Q: What does rev-vdW-DF2 + harmonic transition-state theory give for N diffusion in θ-CuAl2 toward the Al-terminated (001) surface (the most weakly bound atom of an adsorbed layer of 9.6 N atoms/nm² (7 per cell), with the others left on the surface, from its most stable site up to 2.15 Å deep to that on the surface) (remark: not checked against measurements; the layer reconstructs the surface, and other reconstructions may be lower; a whole plane shifted sideways, so it may depend on the slab's size; metastable, as a structure with another adatom moved lies lower; a lower route may have been missed)?
A: The log10 of the rate constant in s⁻¹ (200 °C) is 2.5, the log10 of the rate constant in s⁻¹ (300 °C) is 4.4 and the log10 of the rate constant in s⁻¹ (400 °C) is 5.7.

Task: estimate the PBE0-D3(BJ)/SMD//B3LYP-D4 result for the aqueous cleavage of the Si-O bond of Si(OH)3-OHf(OH)3 (a cluster model of a silicate of Hf) by water (3 further explicit waters, in pure water, associative path) (remark: this method missed its lab check; the change with temperature is unreliable; the metal has fewer neighbors than in many solids, so may react far more easily than its film; the metal may hold too few waters; forms with a further bridge, which can be much lower, were left out).
Answer: log10 of the Eyring rate per bond in s⁻¹ (80 °C, in pure water) 1.3 and log10 of the Eyring rate per bond in s⁻¹ (160 °C, in pure water) 3.2